r2SCAN predicts that Li4La3SbO8 [I4mm] (remark: doubtful: the cell and its end members may not have kept one structure) has an energy of mixing ΔE_mix (reference states: LiLaO₂ and LiSbO₂, both in space group P4/nmm) of 17.39 meV per atom.